Computed values

CuAl3PN5 [C222_1] was studied in DFT-r2SCAN, where its shear modulus equals 125 GPa and its Young's modulus equals 315 GPa.